{"formula": "B5P3As2", "sg": "R3m", "case": "+3% uniaxial strain along [0001]", "xc": "PET-OMAD-S (machine-learned potential)", "volume [Å³/atom]": 12.7}
{"formula": "CuAlCr4S8", "sg": "F-43m", "case": "(001)-plane biaxial strain: +1.5%, cell clamped out of plane", "xc": "PBE0", "computed band gap [eV]": 2.30}
{"formula": "Cs2O", "sg": "R-3m", "case": "uniaxial strain ε = +3% along [1-100]", "xc": "PBE", "remark": "doubtful", "mean electronic relative permittivity": 4.560, "long-wavelength refractive index (mean over directions)": 2.135}
{"formula": "MoO2", "case": "isolated sheet", "xc": "HSE06", "computed smallest direct gap [eV]": 2.673}
{"formula": "In3AlP2As2", "sg": "Cm", "case": "ε_biax = +1% in the (001) plane", "xc": "PBEsol", "longest distance from In to its first shell of neighbours [Å]": 2.660, "strain normal to the (001) plane [%]": -0.906}
{"formula": "LiSc", "sg": "P4/mmm", "xc": "r²SCAN+D3(BJ)", "remark": "doubtful: it relaxed to a cell whose proportions differ from the given one's by over 8%", "formation energy [eV/atom]": 0.14}
{"formula": "SnMgSiGeN4", "sg": "Cm", "case": "(001)-plane biaxial strain: +2%, cell clamped out of plane", "xc": "mBJ", "remark": "doubtful", "hole mass (harmonic mean over directions) [m_e]": 0.765}
{"formula": "Ge3Si3N8", "sg": "R3", "xc": "RPBE", "remark": "doubtful: it includes the strain energy of another functional's geometry", "formation energy [eV/atom]": -0.22}